At the HSE level, La4Sn3 (space group I-43d) shows an E_form of -0.94 eV per atom.
At the GGA-PBEsol level, ZnCdMg₂Te₄ (space group R3m, #160) shows an E_form of -0.59 eV per atom.
According to r²SCAN+SOC, Hf4Bi5Sb3 (space group Fmm2) has an E_form of -0.17 eV per atom.
According to r²SCAN+D3(BJ)-ATM+SOC, TaTi₄N₄ (space group I4/m, #87) (remark: doubtful: it includes the strain energy of another functional's geometry) has an E_form of -1.75 eV per atom.
According to r²SCAN+rVV10, Ge₃S₂Se (space group P2₁/m, #11) has an E_form of -0.26 eV per atom.
At the MACE-MPA-0 (machine-learned potential) level, BaRuPtO6 (space group P312) shows an E_form of -1.43 eV per atom.
According to SevenNet-0 (machine-learned potential), Co₆TiTa (space group Pmm2, #25) (remark: doubtful: it relaxed to a cell whose proportions differ from the given one's by over 8%) has an E_form of -0.25 eV per atom.
When NbS2 (phase not stated) is measured, the formation enthalpy is -356 kJ/mol (298.15 K). At the PET-OMat-S (machine-learned potential) level, NbS₂ (niobium disulphide) (space group P-6m2, #187) (remark: doubtful: it includes the strain energy of another functional's geometry) shows an E_form of -1.02 eV per atom.
According to MS-B86bl, GaNi₂La (space group R-3m, #166) (remark: doubtful: it includes the strain energy of another functional's geometry) has an E_form of -0.52 eV per atom.
According to PET-OMat-S (machine-learned potential), Sc₃La₂ (space group R-3m, #166) has an E_form of 0.09 eV per atom.
According to optB88-vdW, InPd₅AgSb (space group I4mm, #107) (remark: doubtful: it includes the strain energy of another functional's geometry) has an E_form of -0.24 eV per atom.
According to HSE, Pt6Al5In3Si (space group R3) has an E_form of -0.87 eV per atom.